First-principles data

Crystal  Case  Theory  new As-Si bond length in the product [Å]  new H-Si bond length in the product [Å]
otherwise saturated Cl/Si(001)-(2×1) surface  reaction AsH2C(CH3)3(g) → AsHC(CH3)3* + H* (dissociative adsorption) at the two atoms of one dimer (bare Si and bare Si), 2.36 nm² cell  r2SCAN+rVV10  2.40  1.49